* a-InGaZnO4 (cooled at 270 K/ps) with interstitial H, structure 8, 168 atoms per cell: HISS (remark: a learned potential made the glass; not checked against measurements) level depth E_C − ε(+1/-1) with each charge at its own most stable site (charge -1 limited to the hydride form) -0.54 eV, trap depth below E_C of the (+1/-1) level, with the energetically preferred site taken for each charge -0.06 eV
* oxygen interstitial (O_i) in a-In-Ga-Zn-O with In:Ga:Zn = 1:1:2, site whose q = 0 relaxed structure is a peroxide, cation distances 1.97 Å (Ga) and 2.05 Å (Ga) for one O, 1.92 Å (Ga) and 1.95 Å (Zn) for the other: DD-PBE0 (remark: a learned potential made the glass; not checked against measurements, and a related check on crystals missed; a single hole may be bound too weakly; one site in one model; includes a lasting rearrangement of the glass) (0/-) acceptor level below the conduction band 0.71 eV, (-/2-) double acceptor level below the conduction band 1.59 eV, (0/-) acceptor level above the valence band 2.79 eV, (-/2-) double acceptor level above the valence band 1.91 eV
* O interstitial in an amorphous In-Ga mixed oxide (In:Ga = 1:1 by moles of metal), at a site where it rests at charge 0 as a peroxide ion, with O bonded to Ga at 1.96 Å, Ga at 2.01 Å, and O bonded to Ga at 1.89 Å: HISS (remark: a learned potential made the glass; not checked against measurements, and a related check on crystals missed; a single hole may be bound too weakly; one site in one model) (0/-) acceptor level below the conduction band 1.00 eV, (-/2-) double acceptor level below the conduction band 1.63 eV, (0/-) acceptor level above the valence band 2.54 eV, (-/2-) double acceptor level above the valence band 1.91 eV
* O-site vacancy in amorphous quaternary In–Ga–Zn–O, In:Ga:Zn = 2:3:1, structure 3, 174 atoms per cell: HSE06 (relaxed in HSE06) (remark: a learned potential made the glass; not checked against measurements; the RPA puts such levels lower in energy) trap depth below E_C of the (+2/0) level, with the energetically preferred site taken for each charge -0.01 eV
* interstitial O in amorphous In-Ga-Zn oxide (In:Ga:Zn = 5:1:6), at a site where it rests at charge 0 as a peroxide ion, with O bonded to Ga at 1.88 Å, Zn at 1.98 Å, and O bonded to Zn at 1.98 Å, Zn at 2.01 Å: HSE06 (relaxed in HSE06) (remark: a learned potential made the glass; not checked against measurements, and a related check on crystals missed; one site in one model; includes a lasting rearrangement of the glass) (0/-) acceptor level below the conduction band 0.25 eV, (-/2-) double acceptor level below the conduction band 1.11 eV, (0/2-) transition level above the valence band 1.45 eV, (0/-) acceptor level above the valence band 1.88 eV, (-/2-) double acceptor level above the valence band 1.02 eV
* interstitial O in amorphous In-Ga-Zn oxide (In:Ga:Zn = 4:1:1), at a site where it rests at charge 0 as a peroxide ion, with O bonded to In at 2.15 Å, In at 2.37 Å, and O bonded to In at 2.15 Å, In at 2.28 Å, In at 2.38 Å: r²SCAN (remark: a learned potential made the glass; not checked against measurements, and a related check on crystals missed; a single hole may be bound too weakly; one site in one model) (0/-) acceptor level below the conduction band 0.09 eV, (-/2-) double acceptor level below the conduction band 0.67 eV, (0/-) acceptor level above the valence band 1.04 eV, (-/2-) double acceptor level above the valence band 0.46 eV
* substitutional N at the O site in a-InGaZnO with In:Ga:Zn = 1:4:1, at an O site with original bond lengths of 1.81 and 1.87 Å (Ga–O) and 1.94 Å (Zn–O): HISS (remark: a learned potential made the glass; not checked against measurements, and a related check on crystals missed; a single hole may be bound too weakly; one site in one model) (+/0) donor level below the conduction band 1.72 eV, (0/-) acceptor level below the conduction band 1.40 eV, (+/0) donor level above the valence band 2.27 eV, (0/-) acceptor level above the valence band 2.59 eV
* molecular O2 at an interstitial site in a-In-Zn-O (In:Zn atomic ratio 2:1), site beside a cavity, triplet O2 when q = 0, metal-bonded through only one O, O–In bond length 2.56 Å: HSE06 (remark: a learned potential made the glass; not checked against measurements, and a related check on crystals missed; one site in one model) (0/2-) transition level below the conduction band 0.31 eV, (0/-) acceptor level below the conduction band 0.17 eV, (-/2-) double acceptor level below the conduction band 0.46 eV